| Formula | Symmetry | Case | Functional | ΔE_O* (r2SCAN) [eV] | OOH adsorption energy using the regularized-restored SCAN (r²SCAN) functional [eV] | Atomic oxygen adsorption energy minus OOH adsorption energy from the r²SCAN meta-GGA [eV] |
|---|---|---|---|---|---|---|
| AgPbBiTe3 | Imm2 | (011) surface | DFT (r2SCAN) | 1.718 | 4.05 | -2.34 |